Simulation summary

r²SCAN with a full core hole run on amorphous Ga2O3, O atom (of a hydroxyl; neighbours Ga at 1.89 Å (which has 4 O), Ga at 1.92 Å (4 O); H at 0.973 Å; 0.97 Å from the defect) at interstitial H (charge +1; as a hydroxyl; nearest metals Ga at 2.4 Å, Ga at 2.5 Å, Ga at 2.7 Å, Ga at 3.0 Å and Ga at 3.5 Å), 1 eV broadening, energy scale calibrated to ZnO's measured peak (remark: not checked against measurements; a learned potential made the glass; includes a lasting rearrangement of the glass) finished: O K-edge absorption cross section at the 1st of 2 peaks = 1.70 Mb, O K-edge XAS peak cross-section (peak 2 of 2) = 1.19 Mb